First-principles data

| crystal | system | functional | remark | result |
|---|---|---|---|---|
| elementary step Ir(acac)2* → Ir(CH3C(O)CHC(CH2)O)(acac)* + H* over Ir(100) | acac: acetylacetonate | RPBE//rev-vdW-DF2 | the barrier may be far too high, as the path may not begin at the reactant's lowest pose | activation energy (Ea) relative to the adsorbed reactant state 1.13 eV |
| the reaction SiH4* → SiH3* + H* on Ru(0001) precovered with 6.9 Cl per nm² | 1.02 nm² cell | optB88-vdW//rev-vdW-DF2 | the same calculation in rev-vdW-DF2 missed its lab check on clean surfaces' barriers; it may split as it lands | activation energy (Ea) relative to the adsorbed reactant state 0.23 eV |
| reaction Rh(acac)(cod)* → Rh(CH3C(O)CHC(CH2)O)(cod)* + H* on Rh(211) precovered with 4.5 Si per nm² | 1.78 nm² cell, acac: acetylacetonate, cod: 1,5-cyclooctadiene | r²SCAN+rVV10//rev-vdW-DF2 | the same calculation in rev-vdW-DF2 missed its lab check on clean surfaces' barriers; the slab's lower magnetic state isn't used | activation energy (Ea) relative to the adsorbed reactant state 0.74 eV; energy of the activated complex relative to the reactant in the gas phase -3.28 eV |